Relaxed structures from a DFT study of ZrCp2Me2 adsorbed on hydroxylated α-Al2O3(0001), with 15.3 bridging OH per nm²

They can include metastable forms and reference structures, such as a clean host or a free molecule. Learned potentials proposed many of the starting structures, and made any amorphous part.

A slab (Al49C12H37O84Zr), relaxed in r2SCAN+rVV10 with the first 35 atoms held:
183
Lattice="12.5758 0 0 -6.2879 10.891 0 0 0 28" pbc="T T F"
Al 0.001 0 5
Al 8.085 1.556 5
Al 3.594 3.112 5
Al -0.897 4.668 5
Al 7.187 6.224 5
Al 2.696 7.78 5
Al -1.796 9.335 5
O 11.002 0.59 5.137
O 1.299 1.069 5.137
O 3.871 1.453 5.137
O 6.511 2.146 5.137
O 9.383 2.625 5.137
O -0.621 3.009 5.137
O 2.019 3.702 5.137
O 4.892 4.181 5.137
O 7.464 4.565 5.137
O -2.472 5.258 5.137
O 0.401 5.737 5.137
O 2.972 6.121 5.137
O 5.612 6.814 5.137
O -4.091 7.293 5.137
O -1.519 7.677 5.137
O 1.121 8.369 5.137
O 3.994 8.848 5.137
O 6.565 9.233 5.137
O -3.37 9.925 5.137
O -0.498 10.404 5.137
O 2.074 10.789 5.137
Al 5.391 1.038 6.002
Al 0.899 2.594 6.002
Al 8.984 4.149 6.002
Al 4.492 5.705 6.002
Al 0.001 7.261 6.002
Al -4.49 8.817 6.002
Al 3.594 10.373 6.002
Al 2.696 0.519 6.281
Al 10.78 2.075 6.281
Al 6.289 3.631 6.281
Al 1.798 5.187 6.281
Al -2.694 6.743 6.281
Al 5.39 8.298 6.282
Al 0.899 9.854 6.281
O 4.276 0.065 7.28
O 6.789 0.559 7.278
O 9.598 0.933 7.28
O -0.216 1.621 7.282
O 2.297 2.115 7.278
O 5.107 2.488 7.278
O 7.869 3.177 7.281
O 10.383 3.67 7.278
O 0.615 4.044 7.278
O 3.377 4.732 7.279
O 5.891 5.226 7.278
O 8.7 5.6 7.279
O -1.115 6.289 7.28
O 1.399 6.784 7.278
O 4.208 7.156 7.279
O 6.971 7.845 7.281
O -3.092 8.338 7.278
O -0.283 8.712 7.279
O 2.478 9.4 7.282
O 4.992 9.894 7.279
O -4.775 10.268 7.279
Al 3.595 3.11 8.147
Al -0.896 4.667 8.148
Al 8.086 1.553 8.151
Al 7.187 6.222 8.152
Al 2.697 7.777 8.153
Al -1.795 9.334 8.15
Al -6.287 10.889 8.153
Al 5.388 1.038 8.611
Al 0.898 2.592 8.61
Al 8.98 4.15 8.611
Al 4.49 5.706 8.611
Al -0.002 7.262 8.611
Al -4.495 8.817 8.613
Al 3.591 10.371 8.613
O 8.361 0.121 9.465
O 11.186 0.478 9.47
O 1.111 0.963 9.467
O 3.867 1.675 9.46
O 6.696 2.033 9.468
O 9.198 2.521 9.467
O -0.618 3.232 9.467
O 2.201 3.589 9.467
O 4.708 4.073 9.462
O 7.463 4.788 9.465
O -2.289 5.142 9.468
O 0.216 5.631 9.463
O 2.968 6.343 9.459
O 5.798 6.7 9.467
O 8.3 7.187 9.466
O -1.519 7.901 9.466
O 1.301 8.257 9.474
O 3.805 8.742 9.467
O 6.562 9.455 9.466
O -3.187 9.812 9.466
O -0.683 10.301 9.466
Al 2.694 0.515 10.389
Al 10.781 2.073 10.383
Al 6.291 3.629 10.387
Al 1.8 5.186 10.386
Al -2.695 6.74 10.388
Al 5.39 8.295 10.395
Al 0.9 9.853 10.39
Al 12.553 0.017 10.728
Al 8.065 1.577 10.722
Al 3.576 3.124 10.712
Al -0.916 4.686 10.715
Al 7.165 6.244 10.723
Al 2.673 7.798 10.725
Al -1.821 9.355 10.719
O 6.946 0.444 11.619
H 4.812 0.608 11.649
O 9.607 1.105 11.569
O -0.418 1.546 11.632
O 2.441 2.002 11.599
H 0.347 2.148 11.64
O 5.115 2.649 11.562
O 7.661 3.097 11.63
O -2.035 3.556 11.62
O 0.622 4.225 11.587
O 3.186 4.653 11.609
O 6.036 5.111 11.607
H 3.938 5.27 11.621
O 8.706 5.766 11.574
O -1.316 6.211 11.611
O 1.554 6.662 11.612
H -0.569 6.832 11.62
O 4.217 7.323 11.558
O 6.765 7.764 11.628
O -2.941 8.221 11.611
O -0.284 8.893 11.588
O 2.272 9.319 11.631
O 5.136 9.78 11.61
O -4.768 10.435 11.569
O -2.222 10.876 11.625
H 8.409 3.718 11.658
H 7.517 8.38 11.652
H 3.033 9.925 11.653
H 7.365 0.154 12.433
H 2.791 1.725 12.45
H -1.607 3.228 12.414
H 6.418 4.832 12.443
H -2.551 7.95 12.446
H 5.502 9.491 12.449
H 9.768 1.365 12.475
H 5.296 2.869 12.475
H 0.759 4.577 12.468
H 8.863 6.046 12.476
H 1.939 6.41 12.458
H 4.36 7.513 12.486
H -0.176 9.257 12.467
H -4.592 10.667 12.48
H 2.821 3.755 13.583
H 0.153 7.365 13.643
H 3.506 6.021 13.916
H -1.224 5.119 13.968
H 0.322 2.946 14.062
H 2.64 7.544 14.259
C 2.419 3.495 14.554
C -0.195 6.979 14.589
C 2.912 6.563 14.656
C 1.082 3.117 14.811
C -0.894 5.765 14.768
H 3.582 6.737 15.517
C 3.094 3.56 15.795
H 4.122 3.858 15.94
Zr 1.355 5.405 15.856
C 0.007 7.556 15.863
H 0.547 8.469 16.067
C 0.935 2.945 16.212
C -1.132 5.598 16.158
H -1.659 4.777 16.619
H 0.033 2.645 16.725
C 2.185 3.203 16.816
C -0.588 6.715 16.83
H 2.4 3.161 17.872
C 2.083 5.966 17.946
H -0.598 6.882 17.895
H 3.123 5.648 18.078
H 2.044 7.054 18.066
H 1.505 5.53 18.766

A slab (Al49C12H37O84Zr), relaxed in r2SCAN+rVV10 with the first 35 atoms held:
183
Lattice="12.5758 0 0 -6.2879 10.891 0 0 0 28" pbc="T T F"
Al 0.001 0 5
Al 8.085 1.556 5
Al 3.594 3.112 5
Al -0.897 4.668 5
Al 7.187 6.224 5
Al 2.696 7.78 5
Al -1.796 9.335 5
O 11.002 0.59 5.137
O 1.299 1.069 5.137
O 3.871 1.453 5.137
O 6.511 2.146 5.137
O 9.383 2.625 5.137
O -0.621 3.009 5.137
O 2.019 3.702 5.137
O 4.892 4.181 5.137
O 7.464 4.565 5.137
O -2.472 5.258 5.137
O 0.401 5.737 5.137
O 2.972 6.121 5.137
O 5.612 6.814 5.137
O -4.091 7.293 5.137
O -1.519 7.677 5.137
O 1.121 8.369 5.137
O 3.994 8.848 5.137
O 6.565 9.233 5.137
O -3.37 9.925 5.137
O -0.498 10.404 5.137
O 2.074 10.789 5.137
Al 5.391 1.038 6.002
Al 0.899 2.594 6.002
Al 8.984 4.149 6.002
Al 4.492 5.705 6.002
Al 0.001 7.261 6.002
Al -4.49 8.817 6.002
Al 3.594 10.373 6.002
Al 2.696 0.519 6.281
Al 10.78 2.075 6.281
Al 6.289 3.631 6.281
Al 1.798 5.187 6.281
Al -2.694 6.742 6.28
Al 5.39 8.299 6.281
Al 0.899 9.854 6.281
O 4.275 0.066 7.281
O 6.789 0.559 7.278
O 9.597 0.933 7.279
O -0.216 1.622 7.281
O 2.297 2.115 7.278
O 5.106 2.489 7.279
O 7.869 3.177 7.281
O 10.382 3.67 7.278
O 0.615 4.045 7.279
O 3.378 4.733 7.281
O 5.891 5.227 7.279
O 8.7 5.601 7.279
O -1.114 6.288 7.28
O 1.4 6.783 7.279
O 4.209 7.156 7.279
O 6.971 7.845 7.28
O -3.092 8.339 7.278
O -0.282 8.711 7.278
O 2.479 9.4 7.281
O 4.992 9.894 7.278
O -4.775 10.268 7.279
Al 7.189 6.223 8.149
Al -1.794 9.334 8.148
Al 0 -0.001 8.151
Al 8.086 1.553 8.154
Al 3.595 3.11 8.151
Al -0.897 4.666 8.15
Al 2.698 7.778 8.152
Al 5.389 1.038 8.612
Al 0.896 2.594 8.612
Al 8.98 4.147 8.611
Al 4.491 5.706 8.611
Al 0 7.262 8.61
Al -4.494 8.82 8.611
Al 3.59 10.374 8.614
O 8.359 0.12 9.464
O 11.186 0.479 9.467
O 1.113 0.964 9.466
O 3.868 1.676 9.464
O 6.695 2.035 9.466
O 9.197 2.52 9.468
O -0.622 3.233 9.465
O 2.203 3.59 9.469
O 4.707 4.076 9.466
O 7.464 4.79 9.465
O -2.29 5.144 9.467
O 0.216 5.633 9.465
O 2.973 6.344 9.463
O 5.798 6.702 9.468
O 8.299 7.191 9.466
O -1.522 7.9 9.458
O 1.304 8.254 9.474
O 3.809 8.743 9.466
O 6.564 9.456 9.464
O -3.189 9.813 9.471
O -0.683 10.296 9.462
Al 2.694 0.519 10.39
Al 10.78 2.074 10.392
Al 6.291 3.628 10.387
Al 1.8 5.185 10.384
Al -2.695 6.742 10.378
Al 5.392 8.299 10.39
Al 0.901 9.851 10.399
Al 12.553 0.021 10.721
Al 8.063 1.573 10.727
Al 3.573 3.131 10.723
Al -0.918 4.686 10.72
Al 7.163 6.244 10.719
Al 2.678 7.802 10.723
Al -1.812 9.354 10.712
O 6.929 0.446 11.595
H 4.833 0.608 11.627
O 9.606 1.1 11.567
O -0.422 1.543 11.627
O 2.443 2.001 11.606
O 5.114 2.655 11.568
O 7.661 3.096 11.63
O -2.043 3.561 11.614
O 0.621 4.22 11.575
O 3.177 4.653 11.627
O 6.041 5.111 11.609
H 3.937 5.261 11.644
O 8.704 5.774 11.575
O -1.317 6.218 11.61
O 1.57 6.66 11.624
H -0.572 6.842 11.613
O 4.22 7.324 11.569
O 6.769 7.764 11.632
O -2.93 8.224 11.62
O -0.281 8.877 11.575
O 2.272 9.318 11.629
O 5.144 9.779 11.611
O -4.771 10.438 11.575
O -2.209 10.883 11.617
H 0.33 2.159 11.653
H 8.418 3.707 11.658
H 7.514 8.389 11.652
H 3.017 9.942 11.66
H -1.651 3.274 12.443
H 6.436 4.822 12.435
H 2.023 6.33 12.405
H -2.484 7.93 12.419
H 5.534 9.504 12.444
H 7.235 0.189 12.469
H 9.771 1.331 12.481
H 2.809 1.735 12.452
H 5.285 2.905 12.475
H 0.766 4.497 12.48
H 8.834 6.093 12.467
H 4.384 7.589 12.473
H -0.146 9.158 12.483
H -4.655 10.708 12.487
H 0.38 7.124 13.633
H -2.865 10.176 13.576
H -2.01 6.046 14.023
H -0.513 10.653 13.951
H -3.993 7.825 14.187
H 0.9 9.588 14.236
C -0.027 6.84 14.592
C -3.148 9.844 14.568
C -0.023 9.988 14.667
C -1.314 6.299 14.808
C -3.698 8.585 14.895
H 0.277 10.626 15.517
C -2.958 10.557 15.776
H 3.769 0.649 15.867
C 0.602 6.976 15.851
Zr -1.362 8.588 15.876
H 1.58 7.4 16.027
C -1.477 6.097 16.203
C -3.846 8.52 16.305
H -2.349 5.683 16.688
C -0.285 6.502 16.843
C -3.404 9.749 16.845
H -4.249 7.689 16.865
H -0.096 6.479 17.905
H -3.387 10.01 17.891
C -0.684 9.241 17.955
H 0.39 9.053 18.062
H -0.855 10.315 18.083
H -1.187 8.731 18.782
